r²SCAN run on monoclinic hafnium dioxide (P2_1/c), defect pair of interstitial H and a native O interstitial, charge +1, at a 3-fold site of O, C1 symmetry, local vibrational mode: the highest of 4, mainly a stretch of O-H finished: kinetic energy distribution (KED) fraction for the H atom in the defect = 0.94, fractional contribution to the kinetic energy of the mode from one oxygen atom located 0.97 Å from the defect hydrogen = 0.06
r²SCAN run on diamond cubic Si (Fd-3m), O on Si's site, charge +1, C2v symmetry, local vibrational mode: the highest of 2, an asymmetric Si-O-Si stretch finished: kinetic energy distribution (KED) fraction for the O atom in the defect = 0.77, fraction of the mode's kinetic energy on a Si atom 1.71 Å from the defect's O atom (larger fraction of 2 such atoms) = 0.12, lesser of the fractional contributions to the mode kinetic energy from the 2 Si neighbours 1.71 Å away from the O of the defect = 0.11, vibration angle of the defect's O atom from a ⟨110⟩ direction = 0 degrees
r²SCAN run on α-quartz SiO2 (P3221), F on O's site next to a vacancy of Si, charge +1, C1 symmetry, local vibrational mode: the highest of 2 found about its light atoms, an asymmetric O-O-Si stretch, in a phonon gap (remark: further local modes may be missing) finished: kinetic energy distribution (KED) fraction for the O atom in the defect = 0.38, fraction of the mode's kinetic energy on one O atom 1.42 Å from the defect O atom = 0.29, fraction of the mode's kinetic energy on a nearby O atom = 0.18, fraction of the mode's kinetic energy on a Si atom 1.67 Å from the defect's O atom = 0.04, angle of the mode eigenvector to the crystallographic c axis at the defect's oxygen atom = 90 degrees
r²SCAN run on 4H-silicon carbide (P6_3mc), defect pair of antisite C on the Si sublattice and O substituting for C, 4H polytype, charge +2, Cs symmetry, local vibrational mode: the 2nd highest of 2 (remark: may lie within the host's longitudinal optical band) finished: kinetic energy distribution (KED) fraction for the C atom in the defect = 0.52, squared amplitude of the mode's normalized mass-weighted eigenvector on one C atom 1.53 Å from the defect's C = 0.14, fraction of the mode's kinetic energy on one C atom 1.52 Å from the defect C (larger fraction of 2 such atoms) = 0.11, mode localisation by kinetic energy fraction on the more weakly participating of 2 C neighbours 1.52 Å from the defect's C = 0.07, angle of the mode eigenvector to the crystallographic c axis at the defect's carbon atom = 22 degrees
r²SCAN run on corundum (aluminium oxide), C substituting for O, charge +3, C1 symmetry, local vibrational mode: the highest of 2 finished: kinetic energy distribution (KED) fraction for the C atom in the defect = 0.64, fractional contribution to the kinetic energy of the mode from one oxygen atom located 1.42 Å from the defect carbon = 0.24, fractional contribution to the kinetic energy of the mode from one oxygen atom located 1.45 Å from the defect carbon = 0.07, angle of the mode eigenvector to the crystallographic c axis at the defect's carbon atom = 23 degrees